With HSE06-D3//r2SCAN+rVV10, we obtain for HBr on amorphous SiO2 with 2.1 trimethylsiloxy (OSiMe3) and 2.1 OH groups per nm² (molecular adsorbate, areal density 0.69 nm⁻²) (remark: not checked against measurements; one small patch, and a learned potential made the glass; the surface is metastable, as it has a lower form) an Ead (negative values indicate attraction to the surface) of -0.44 eV.

With transition-state theory on r2SCAN+rVV10, we obtain for MoOCl4 adsorbed on a full inhibitor layer of butylphosphonic acid (bound by BuPO3H2 → PC4H10O3* + ½ H2; 5.4 per nm²) on clean W(110) (supercell area of 1.48 nm²) (remark: not checked against measurements; each molecule is taken to wait as the bound ion; the adsorbed precursor is ionized, so this holds only at about one per cell; with estimated vibrations) a molecular desorption activation energy from the local Arrhenius slope at 400 °C of 2.29 eV, a log10(A_des / s⁻¹) for molecular desorption at 400 °C of 16.6, a common logarithm of k_des in s⁻¹ for the molecularly adsorbed species leaving intact at 250 °C of -5.5, a common logarithm of k_des in s⁻¹ for the molecularly adsorbed species leaving intact at 400 °C of -0.6 and a common logarithm of k_des in s⁻¹ for the molecularly adsorbed species leaving intact at 550 °C of 2.5.

With rev-vdW-DF2, we obtain for HCl on the Al/Ni-terminated (110) surface of NiAl at an initial O coverage of 8.5 atoms nm⁻² (A = 0.94 nm²) a Cl–H bond length in the adsorbate of 1.30 Å.

Calculations on the reaction Si2H6(g) → Si2H5* + H* (dissociative adsorption) at the two atoms of one dimer (bare Si and bare Si) on otherwise bromine-covered silicon (001)-(2×1) surface (surface supercell of 2.36 nm²) with transition-state theory on HSE06-D3(BJ)//r2SCAN+rVV10 with a ωB97M-V cluster correction (remark: r2SCAN+rVV10 missed its lab check on barriers) yield a log10 of the gas-surface reaction rate in s⁻¹ per free site at a reactant gas pressure of 1 Torr and 400 °C of 4.0, a log10 of the gas-surface reaction rate in s⁻¹ per free site at a reactant gas pressure of 1 Torr and 600 °C of 3.5, a log10 of the gas-surface reaction rate in s⁻¹ per free site at a reactant gas pressure of 1 Torr and 800 °C of 3.2, a log10 of the gas-surface reaction rate in s⁻¹ per free site at a reactant gas pressure of 1 Torr and 1000 °C of 3.0, a log10 of the rate constant in s⁻¹ from the adsorbed state at 400 °C of 10.3 and a log10 of the rate constant in s⁻¹ from the adsorbed state at 600 °C of 10.8.